formula	space group	case	theory	calculated band gap [eV]
FeB-type HfSi	Pnma	(001) surface, 12.9 Å film	GGA-PBEsol	0.0
Pb1 S1 Sn1 Te1	R3m	(11-20) slab, slab thickness = 6.6 Å	GGA-PBE	0.5